| crystal | system | theory | remark | smallest-magnitude principal value of the ⁷⁵As hyperfine tensor [MHz] | intermediate-magnitude principal value of the ⁷⁵As hyperfine tensor [MHz] | ⁷⁵As A-tensor principal value A3 (ordered by increasing magnitude) [MHz] |
|---|---|---|---|---|---|---|
| zinc-blende gallium arsenide | complex formed by a Si-for-As substitution and a Si-for-As substitution (Si_As–Si_As), charge -1, spin 1/2, about C2v symmetry, nucleus: As with 4 Ga at 2.44 to 2.48 Å, 4.01 Å from the atom with the most spin, mean of 4 alike | HSE06 | probably depends on the cell's size; the isotropic part lacks core polarization; in a test radical the isotropic part was over 25% off the all-electron value | -2.83 | -3.02 | 16.4 |